According to r²SCAN, the Al$_{3}$H$_{4}$F$_{5}$(10$\bar{2}$) surface in C2/c, no. 15 has a surface energy γ of 0.77 J/m2.
At the r²SCAN level, the BaLa$_{3}$Sb$_{3}$(13$\bar{4}$1) surface in R3c, no. 161 shows a surface energy γ of 0.69 J/m2.
At the r2SCAN+rVV10 level, the VO$_{2}$F·H$_{2}$O(101) surface in P2$_{1}$, no. 4 shows a surface energy γ of 0.35 J/m2.
At the r²SCAN level, the (111) surface of Ag7RhP8N16 in P2 (remark: may be polar) shows a surface energy γ of 1.37 J/m2.